HSE06 on r²SCAN geometries run on a-In–Ga–Zn–O with cation ratio In:Ga:Zn = 5:1:6, Zn atom (bonded to 4 O; 2.89 Å from the defect) at interstitial H (charge -1; as a hydroxyl; nearest metals Zn at 2.4 Å, Zn at 2.5 Å, In at 2.7 Å, Zn at 2.9 Å and Zn at 3.3 Å) (remark: such values missed their lab check; a learned potential made the glass; it may ionize in a larger cell; metals trap two of the electrons, and in HSE06 such forms are almost never as stable as charge +1) finished: ⁶⁷Zn quadrupolar coupling constant C_Q = 10.8 MHz
rev-vdW-DF2 run on CH3C(CH)OH/Rh(111) (remark: this method missed its lab check) finished: reaction energy to form it from the gases CH4, H2O and H2 = 2.34 eV
scalar-relativistic r²SCAN run on single gas-phase pair of neutral Ga and Br atoms, lowest electronic state found, positive if the Br end is positive finished: dipole moment μ at an interatomic distance of 0.25 Å = 4.66 D, dipole moment μ at an interatomic distance of 0.3 Å = 3.73 D, dipole moment μ at an interatomic distance of 0.35 Å = 3.51 D, dipole moment μ at an interatomic distance of 0.4 Å = 2.88 D, dipole moment μ at an interatomic distance of 0.45 Å = 2.38 D, dipole moment μ at an interatomic distance of 0.5 Å = 1.41 D
rev-vdW-DF2 run on HF/Ir(111) finished: F–H bond length in the adsorbate = 0.95 angstrom
r²SCAN on r²SCAN+rVV10 geometries run on dimerized Si(100) (2×1) with a monolayer of H, one on each dimer atom, Si atom (in Cl5Si2; bonded to 3 Cl and Si) of the adsorbed product of the step Si-H* + Si2Cl6 → Si-Si(SiCl3)Cl2* + HCl (SiCl3 = trichlorosilyl), coverage 0.85 per nm² (remark: the product may have lower forms) finished: Bader charge on Si in the ground state = 2.08 e, Bader charge on Si in the core-hole state, including the charge of the hole = 1.35 e, adsorbate's uptake of Bader electrons in response to core ionisation (overstates the charge transfer) = 0.39
optB88-vdW//r²SCAN+rVV10 run on bare Ru(0001), reaction CoCp(CO)2 → CoCp(CO)2* (between the inhibitors; CoCp(CO)2 = dicarbonyl(cyclopentadienyl)cobalt) at a full inhibitor layer of bis(dimethylamino)dimethylsilane (bound by SiMe2(NMe2)2 → SiC6H17N2* + ½ H2; 1.9 per nm²), 1.57 nm² cell (remark: not checked against measurements; the inhibitors move aside, over an unknown barrier; the top may be a constrained point on the way into the layer) finished: TS energy relative to separated reactants = -0.34 eV, reaction barrier from the adsorbed state = 0.32 eV
r²SCAN + one-dimensional multiphonon theory with HSE06 coupling run on InGaZnO4 in P2/m, substitutional aluminum impurity at the gallium site complexed with an oxygen vacancy, with its cations ordered, on the O site with 2 Ga + 2 Zn neighbours at a mean 1.99 Å, net spin 1 μB at charge +1 and 0 μB at charge 0, in a metastable form at charge +1 (remark: one charge is never the lowest (negative U); the pair isn't bound at some charges; near or past the s-wave limit, so it only shows fast capture; such values missed their lab check badly, and real capture can be far faster) finished: electron capture cross-section σn at 300 K via direct multiphonon emission, defect charge q = +1 before capture = 5.1e-13 cm²
r²SCAN+rVV10//rev-vdW-DF2 run on reaction Hf(Cp)* → Hf(cyclo[CCHCHCHCH])* + H* on Si-terminated HfSi(210) (axes b < c < a) (remark: the same calculation in rev-vdW-DF2 missed its lab check) finished: forward activation barrier from the adsorbed reactant = 1.00 eV